Calculated properties

SiO2(101) (α-cristobalite, 4.9 single silanols/nm²), reaction O-Sn(NMe2)3* + H2O2 → O-Sn(NMe2)2(OOH)* + HNMe2 (co-reactant's ligand exchange; following O-H* + Sn(NMe2)4 → O-Sn(NMe2)3* + HNMe2; the grafted Sn is bonded to one O of the surface), cell area 1.63 nm² | HSE06-D3(BJ)//r²SCAN+rVV10 (remark: not checked against measurements) | adsorption energy E_ads of the reactant (negative = exothermic) -0.87 eV | ΔE_rxn (separated reactants → separated products) -0.20 eV | ΔE from infinitely separated reactants to infinitely separated products for the best of the sites tested -0.32 eV | reaction energy ΔEr before product desorption, referenced to the separated reactants -0.98 eV | desorption energy E_des of the gaseous product 0.79 eV
Ge(111), with one H on each top Ge atom, etch step (*Ge)GeH2Cl + HF(g) → *GeH + GeH2ClF(g) (HF breaking the last Ge-Ge back bond), 1.25 nm² cell | r²SCAN+rVV10 (remark: not checked against measurements) | adsorption energy E_ads before reaction (negative = exothermic) -0.32 eV | ΔE (separated reactants → separated products) 0.09 eV | reaction energy before product desorption (relative to isolated reactants) -0.08 eV | desorption energy of the gas-phase product 0.18 eV